Task: estimate the r2SCAN meta-GGA result for Na2HgBr4 (Cmmm).
Answer: conduction-band effective mass 0.43 m_e

Task: estimate the DFT-LDA result for Na₂AgP (Cmcm).
Answer: conduction-band effective mass 0.24 m_e

Q: What does rSCAN give for Ag3AsO3 (R3c)?
A: The conduction-band effective mass is 1.01 m_e.

Q: What does PBEsol+SOC give for LaIrH₆ (R3̄m)?
A: The conduction-band effective mass is 0.56 m_e.